Computed values

Task: estimate the r²SCAN result for NiPt3Zn in No. 63 (without spin polarization).
Answer: cell volume per atom 14 A^3/atom

Q: What does MACE-MPA-0 (machine-learned potential) give for AuBiO2 in No. 194?
A: The cell volume per atom is 19 A^3/atom.

Task: estimate the optB88-vdW result for CS2 in No. 136 (under 4 GPa).
Answer: cell volume per atom 20 A^3/atom

Task: estimate the PET-MAD-S 1.6 (machine-learned potential) result for ordered Sc0.5Al0.5N in No. 166.
Answer: cell volume per atom 10 A^3/atom